Simulation summary

hydroxylated monoclinic HfO2(-111), with 2.3 terminal OH and 2.3 bridging OH per nm², reaction O-H* + AlCl3 → O-AlCl2* + HCl (first ligand exchange), 1.31 nm² cell by r2SCAN+rVV10 (remark: other bonds change too; the saddle covers only part of the step; the saddle may be that of another motion; so low a frequency is only rough) → saddle-point imaginary-mode frequency (lower bound) 27 cm⁻¹
interstitial O near the interface of amorphous Al2O3 on amorphous InGaZnO4, 2.3 Å into the amorphous Al2O3 from interface 1, bonded to 1 Al + 1 In + 1 O at charge +1, bonded to 2 Al + 1 In at charge -2, Fermi level at the VBM of amorphous InGaZnO4, against O2 molecules by HSE06 (remark: one site in one model; not checked against measurements) → defect formation energy in charge state +1 -0.01 eV